1. I/ZrN(100) with 9.5 I atoms nm⁻² adsorbed on the originally clean surface, 0.84 nm² cell: r2SCAN+rVV10 (remark: from a provisional projection) I-Zr ICOHP (avg.), added I attached to 2 Zr -2.62 eV, average covalent bond order ICOBI between I and Zr for newly added I bonded to 2 Zr 0.57